Calculated properties

Formula  Symmetry  Theory  VB1–VB2 splitting in the spin channel of the VBM [eV]
Gd2NpN4  Pbam, #55  r²SCAN  0.00
Sr2MnSnO6  P4/mmm, #123  r²SCAN+U  0.00
Na6CoBr8  R-3m  r²SCAN+U+rVV10  0.05
K3MgMn2Cl9  P-3m1, #164  r²SCAN+U+rVV10  0.00